Computed values

compound & space group & case & method & remark & result \\
\hline
intermetallic AuCuSn$_2$ & R3 & - & LAK & - & D(E) averaged from about 0.4 eV below to about 0.4 eV above E$_F$ 0.320 states/eV per atom \\
TiSSe & P-6m2 & P-6m2 order with 0% unlike pairs & PBEsol & - & D(E) averaged from about 0.4 eV below to about 0.4 eV above E$_F$ 0.420 states/eV per atom \\
Pt$_4$Ni$_4$Ge$_3$V$_5$ & Pm & - & PBEsol & - & D(E) averaged from about 0.4 eV below to about 0.4 eV above E$_F$ 0.941 states/eV per atom; degree of spin polarisation around E$_F$ 2.84 %; max. atomic spin moment m$_s$ 0.337 μ_B \\
tetragonal Mo$_5$Si$_3$ & I4/mcm & - & LDA & - & D(E) averaged from about 0.4 eV below to about 0.4 eV above E$_F$ 0.619 states/eV per atom \\
WMo6C7 & P-6m2 & at 6 GPa & WC & - & D(E) averaged from about 0.4 eV below to about 0.4 eV above E$_F$ 0.209 states/eV per atom \\
Ta$_2$NbPS$_{10}$ & Pmm2 & - & PBEsol & - & D(E) averaged from about 0.4 eV below to about 0.4 eV above E$_F$ 0.428 states/eV per atom \\
WVSi$_4$ (tungsten vanadium silicide) & I4$_1$/amd & - & PBEsol & - & D(E) averaged from about 0.4 eV below to about 0.4 eV above E$_F$ 0.325 states/eV per atom \\
ordered CuS$_{0.5}$Se$_{0.5}$ & P3m1 & P = 15 GPa & PBE & - & D(E) averaged from about 0.4 eV below to about 0.4 eV above E$_F$ 0.297 states/eV per atom \\
V$_2$Mo$_2$Ge$_3$Si$_5$ & Amm2 & cell parameters taken from Nb$_2$Mo$_2$Ge$_3$Si$_5$ & AM05 & - & D(E) averaged from about 0.4 eV below to about 0.4 eV above E$_F$ 0.377 states/eV per atom \\
ordered W$_{0.25}$Mo$_{0.75}$Te$_2$ & Pm & P = 2 GPa & PBE+D3(BJ) & - & D(E) averaged from about 0.4 eV below to about 0.4 eV above E$_F$ 0.352 states/eV per atom \\
Pt4Se7Te & Cm & - & optB88-vdW & doubtful: it relaxed to a cell whose proportions differ from the given one's by over 8% & D(E) averaged from about 0.4 eV below to about 0.4 eV above E$_F$ 0.277 states/eV per atom \\
VCoSi (vanadium cobalt silicide) & Pnma & +3% biaxial strain in (001), no Poisson relaxation & PBEsol & doubtful: the average over energy may be far from the value at the Fermi level itself, and can even change the other way & D(E) averaged from about 0.4 eV below to about 0.4 eV above E$_F$ 0.827 states/eV per atom \\
NbTaTi$_6$Si$_8$ (niobium tantalum titanium silicide) & Pmm2 & - & PBEsol & - & D(E) averaged from about 0.4 eV below to about 0.4 eV above E$_F$ 0.594 states/eV per atom \\
V4S3Se2Te3 & P3m1 & - & PBE+D3(BJ) & - & D(E) averaged from about 0.4 eV below to about 0.4 eV above E$_F$ 0.628 states/eV per atom; degree of spin polarisation around E$_F$ -25.79 %; max. atomic spin moment m$_s$ 0.825 μ_B \\
GaBi & P4/nmm & - & PBE & - & D(E) averaged from about 0.4 eV below to about 0.4 eV above E$_F$ 0.337 states/eV per atom \\
Ti2V3MoN6 & P3m1 & at 15 GPa & vdW-DF-cx & - & D(E) averaged from about 0.4 eV below to about 0.4 eV above E$_F$ 0.620 states/eV per atom \\
Sn2Re2S7Se & P3m1 & -1% biaxial strain in the (0001) plane & vdW-DF-C09 & - & D(E) averaged from about 0.4 eV below to about 0.4 eV above E$_F$ 0.379 states/eV per atom \\
NbMo$_3$S$_7$Se & P3m1 & (0001) plane strained biaxially by +1% & rSCAN & doubtful & D(E) averaged from about 0.4 eV below to about 0.4 eV above E$_F$ 0.186 states/eV per atom \\
Al3B5N8 & P3m1 & - & PBE+D4 & - & D(E) averaged from about 0.4 eV below to about 0.4 eV above E$_F$ 0.178 states/eV per atom \\
Hf2Ti2AlN3 & P-3m1 & at 4 GPa & PW91 & - & D(E) averaged from about 0.4 eV below to about 0.4 eV above E$_F$ 0.279 states/eV per atom \\
VCo$_4$Ni$_3$Si$_4$ (vanadium cobalt nickel silicide) & Pm & - & PBEsol & - & D(E) averaged from about 0.4 eV below to about 0.4 eV above E$_F$ 0.818 states/eV per atom \\
S & Pmma & - & MS2 & - & D(E) averaged from about 0.4 eV below to about 0.4 eV above E$_F$ 0.409 states/eV per atom \\
TaWSe$_2$Te$_2$ & P3m1 & (0001) plane strained biaxially by +0.75% & LDA & doubtful & D(E) averaged from about 0.4 eV below to about 0.4 eV above E$_F$ 0.459 states/eV per atom \\
Co8Ge5Si3 & R3 & +6.75% shear strain between [0001] and [1-100] & RPBE & - & D(E) averaged from about 0.4 eV below to about 0.4 eV above E$_F$ 0.474 states/eV per atom \\